DFT results

Formula, Case, Functional, Remark, Result
surface dissociation step CH₃CH* + * → CH₂CH* + H* on N/Ti-terminated TiN(100), -, harmonic transition-state theory on RPBE//rev-vdW-DF2, -, "lg(k_fwd/s⁻¹) at 200 °C 2.2; lg(k_fwd/s⁻¹) at 300 °C 4.1; lg(k_fwd/s⁻¹) at 400 °C 5.5; log10(k_rev/s⁻¹) at 300 °C, per site at unit coverages 2.8"
transition state of the gas-phase ligand exchange Mo(CH2CHCH2)Cp(CO)2 + SiH2Cl2 → MoCpCl(CO)2 + SiH2ClCH2CHCH2, singlet reaction channel, ωB97X-D3(BJ), -, interatomic distance R(Si-C) of the incipient bond 1.90 Å; Mayer bond order of the developing silicon–carbon bond 0.94
isolated Bi atom on substrate-free 1H-MoS₂ single layer with a same-side S vacancy pair on nearest-neighbour sites of the upper face, -, HSE06+rVV10 on r2SCAN+rVV10 geometries, the same calculation in r2SCAN+rVV10 missed its lab check, "maximum binding energy over all sites, relative to the free atom (positive = bound) 3.51 eV; transition-state energy for penetration relative to the free atom 3.22 eV; energy of the most strongly bound site measured from the adatom state on the pristine sheet -3.14 eV; energy at the through-sheet saddle point with respect to an adatom on the defect-free sheet 3.59 eV"
"P42/nmc tetragonal Hf₀.₅Zr₀.₅O₂, Ca on 6.25% of cation sites, compensating O vacancies on 3.12% of O sites", "lattice-matched to the polar phase's (001) plane under +2% biaxial strain, own minimum-energy orientation, cation disorder from a single Hf₁₅Zr₁₅Ca₂O₆₂ SQS", r2SCAN+rVV10, "the tetragonal cell is distorted, and is tetragonal only on average", average AIM (Bader) charge of Ca 1.61 e; average AIM (Bader) charge of Hf 2.72 e; average AIM (Bader) charge of Zr 2.69 e; average AIM (Bader) charge of O -1.36 e
LaF₃(0001), "reaction La(OCH3)2* + F* + CH3OH(g) → La(OCH3)3* + HF(g) at a top La atom (originally bonded to 9 F), 1.33 nm² surface cell", r2SCAN+rVV10, not checked against measurements, ΔE of ligand uptake 0.61 eV
"near-interface regular Al–O bond, a-Al₂O₃ on a-SiO₂", "0.6 Å into the amorphous Al2O3 from interface 1, total charge 0, reaction: Al-O + H2O → Al-OH + H-O", r2SCAN + harmonic transition-state theory, "one path at one site in one model; the bonds that change differ from those named; an end point may not be fully relaxed; more than one step, with one saddle converged; only H's modes are counted, with one too many at the saddle; no tunnelling; not checked against measurements", forward H/D kinetic isotope effect at 125 °C 1.5; forward H/D kinetic isotope effect at 400 °C 1.2
α-cristobalite SiO₂(101) surface with 4.9 single silanol groups per nm², "C atom (in a molecule with no bond to the surface; bonded to 3 H and C; one of 3 alike) of intact adsorbed NEt3, adsorbed at an areal density of 0.61/nm²", PBEsol ΔSCF on r2SCAN+rVV10 geometries, not checked against measurements, core-level C 1s binding-energy shift (relative to C bonded to 3 H and C in gaseous NEt3) -0.03 eV
the reaction SiH3* → SiH2* + H* on Si-terminated ZrSi2(021) (axes c < a < b), -, rev-vdW-DF2, not checked against measurements, "reaction energy relative to isolated adsorbed species, without coadsorbate interactions -0.27 eV"